Crystal & Theory & Electronic density of states near the Fermi level (within about 0.2 eV) [states/eV per atom] & Average electron speed at the Fermi level [10⁵ m/s] \\
\hline
L12 TaRh3 & WC & 0.556 & 5.118 \\